Within HSE06, Ru4Al3Si (Pmmm) is found to have an elastic Debye temperature θD of 567.2 K.

HfZrCSi (Pmn21) was studied in PBEsol, where its elastic Debye temperature θD equals 315.1 K.

Within PBEsol, YAgSe2 (P3m1) is found to have an elastic Debye temperature θD of 187.5 K.

NaAgCdGeO4 (I-4) was studied in PBEsol, where its elastic Debye temperature θD equals 238.0 K.

GaPOS3 (P1) was studied in PBEsol, where its elastic Debye temperature θD equals 304.3 K.

Within HSE06, RhPt2Pd (P4/mmm) is found to have an elastic Debye temperature θD of 254.8 K.

Within PBEsol, Ga3AsS2 (Immm) is found to have an elastic Debye temperature θD of 360.0 K.

ZrHf3CN3 (Amm2) was studied in PBEsol, where its elastic Debye temperature θD equals 557.1 K.

Within PBEsol, Ba2MgCl6 (P-62m) is found to have an elastic Debye temperature θD of 203.0 K.

BaCuSbSe3 (P21/m) was studied in PBEsol, where its elastic Debye temperature θD equals 227.1 K.

ordered Cs0.5K0.5S (Imm2) was studied in PBEsol, where its elastic Debye temperature θD equals 129.4 K.

Within PET-OMat-S (machine-learned potential), In2AlBSb4 (Amm2) is found to have an elastic Debye temperature θD of 227.6 K.